Task: estimate the PBE+U result for KNaMn4O8 (space group Pmmn).
Answer: total magnetic moment per atom 1.00 μ_B/atom